{"compound": "monoclinic Ir2Ni4Sr3", "space_group": "C2/m, monoclinic", "method": "r²SCAN", "energy of formation [eV/atom]": -0.14}
{"compound": "Li2Ti2O5", "space_group": "C2/m", "method": "r²SCAN", "energy above hull [meV/atom]": 75, "cohesive energy [eV/atom]": 5.92, "density [g/cm³]": 2.78, "experiment": "Li2Ti2O5 (cubic): density = 3.5 g/cm³"}